Simulation summary

Zr3Al [Pm-3m], (111) surface, 7.5 Å film
functional: PBEsol
average DOS within approximately ±0.2 eV of the Fermi level: 1.776 states/eV per atom

Ti$_{2}$MoSi$_{6}$(001) [No. 21], 13.0 Å film
functional: LDA
average DOS within approximately ±0.2 eV of the Fermi level: 0.611 states/eV per atom

VMoN$_{2}$ [No. 164]
functional: PW91
average DOS within approximately ±0.2 eV of the Fermi level: 0.497 states/eV per atom
mean carrier speed at the Fermi energy: 4.710 10⁵ m/s

LaZrBr$_{2}$ [No. 160]
functional: PBE+D3(BJ)
average DOS within approximately ±0.2 eV of the Fermi level: 1.123 states/eV per atom
mean carrier speed at the Fermi energy: 1.003 10⁵ m/s

Au, (111)-oriented slab, about 7 Å thick
functional: revPBE
average DOS within approximately ±0.2 eV of the Fermi level: 0.308 states/eV per atom

Li$_{2}$Au$_{5}$(100) [No. 12], 9.4 Å film
functional: PBEsol
remark: doubtful
average DOS within approximately ±0.2 eV of the Fermi level: 0.266 states/eV per atom

CoCuAl$_{2}$(110) [No. 123], 6.0 Å film
functional: PBEsol
average DOS within approximately ±0.2 eV of the Fermi level: 0.570 states/eV per atom
spin polarisation near the Fermi level: -7.08 %
largest single-site spin moment (m$_{max}$): 0.193 μ_B

TiSi(010) [No. 65], 4.1 Å film
functional: PBEsol
average DOS within approximately ±0.2 eV of the Fermi level: 0.565 states/eV per atom

TaNbC(11$\bar{2}$0) [No. 156], 4.7 Å film
functional: PBEsol
average DOS within approximately ±0.2 eV of the Fermi level: 0.805 states/eV per atom

1H-CaAlSi(11$\bar{2}$0), 4.2 Å film
functional: PBE
average DOS within approximately ±0.2 eV of the Fermi level: 1.045 states/eV per atom

RbC$_{8}$(10$\bar{1}$0) [No. 191], 17.2 Å film
functional: LDA
average DOS within approximately ±0.2 eV of the Fermi level: 0.419 states/eV per atom

Ni$_{2}$InSb(100) [No. 31], 3.8 Å film
functional: AM05
average DOS within approximately ±0.2 eV of the Fermi level: 0.780 states/eV per atom